DFT-r2SCAN gives CaMgSn [P21/m] a computed energy band gap of 0.19 eV.